| crystal | system | theory | remark | dissociation energy to release a free H atom with the Fermi level at the CBM of Ge (positive if bound) [eV] |
|---|---|---|---|---|
| regular Ge-Ge bond with added H near the interface of nitrided GeO2 on Ge(001) | 1.1 Å deep in Ge, measured from interface 2 | HISS | one site in one model; the passivant doesn't stay bonded at the defect; the defect moves or rebonds away from this site; its depth differs with its charge; not checked against measurements | 2.23 |